Calculated properties

[HSE06 hybrid DFT] Ti3Sn (space group P63/mmc), on the lattice of Hf3Sn: density of states within about 0.2 eV of the Fermi level = 0.981 states/eV per atom
[SCAN] orthorhombic Ta3Pd (space group Cmmm, no. 65), at a pressure of 4 GPa: density of states within about 0.2 eV of the Fermi level = 0.886 states/eV per atom, mean Fermi velocity = 4.352 10⁵ m/s